DFT results

## the gas-phase reaction Cd(NEtMe)2 → Cd(NHMe)(NEtMe) + C2H4
ωB97M(2)//PBE0-D3(BJ) results
remark: not checked against measurements; a lower saddle may have been missed
ΔH^‡(298 K), single step: 252.5 kJ mol⁻¹

## c-elemental silicon, pair made of a substitutional Al atom and a Fe interstitial (Al_Si–Feᵢ), charge +1, spin 2, about Cs symmetry, nucleus: Si with 3 Si at 2.35 to 2.36 Å, 1 Al at 2.46 Å and 1 Fe at 2.80 Å, 2.8 Å from the atom with the most spin
DFT-HSE06 results
remark: the isotropic part lacks core polarization
²⁹Si A-tensor principal component of least magnitude: -8.40 MHz
middle principal silicon-29 HFC value by magnitude: -8.64 MHz
largest-magnitude principal component of A(²⁹Si): -11.3 MHz